[r2SCAN] elemental silicon (Fd-3m), Te on Si's site at the perfect screw dislocation, Burgers vector 1/2⟨110⟩, line along ⟨110⟩, core structure: glide set, reconstructed with a double period, one defect per 15.4 Å of line (remark: this method missed its lab check): Eb to the dislocation (Eb > 0 attractive), EF at midgap, q_core = +1, q_bulk = +2 = 0.91 eV, defect–dislocation binding energy for q = +2, positive for attraction = 0.51 eV, defect–dislocation binding energy for q = +1, positive for attraction = 0.94 eV, defect–dislocation binding energy for q = 0, positive for attraction = 1.28 eV